[r2SCAN+D3(BJ)-ATM] Ti2Te3 (No. 148): DOS within ~0.2 eV of E_F = 0.694 states/eV per atom
[N12-SX] In2TiF6 (P-3m1), +1.6% uniaxial strain along [1-100]: calculated E_g = 3.88 eV